Computed values

- gas-phase dissociative electron attachment e⁻ + Me2S2 → CH3SSCH2 + H⁻, parent molecule: dimethyl disulfide: B2GP-PLYP-D3(BJ)//ωB97X-D3(BJ) (remark: not checked against measurements) thermodynamic threshold (T = 0 K) 3.46 eV
- the gas-phase dissociative electron attachment e⁻ + CH2FI → CH2F + I⁻: PBE0-D3(BJ)//ωB97X-D3(BJ) (remark: not checked against measurements) thermodynamic threshold (T = 0 K) -0.72 eV